* Al2SeS, two-dimensional structure, on the lattice of Ga2SeS: DFT (PBE) theoretical VBM–CBM gap 2.13 eV
* ZnSe [P6_3mc]: DFT-LDA theoretical VBM–CBM gap 1.27 eV [observed: ZnSe (F-43m): band gap 2.7 eV (p-type)]